Computed values

[r2SCAN+rVV10] a free-standing (111) film of 6 cation layers cut from polar orthorhombic (Pca21) HfO2, polar axis c, with 1 × (OH⁻ added on the positive face and H⁺ added on the negative face), doped with 1 Si for Hf per 45 Å² cell, dopants in the outermost cation layer at the polarization's positive face (remark: not checked against measurements): dissolution energy of SiO2 (α-cristobalite) with formation of monoclinic HfO2 = 0.816 eV per Si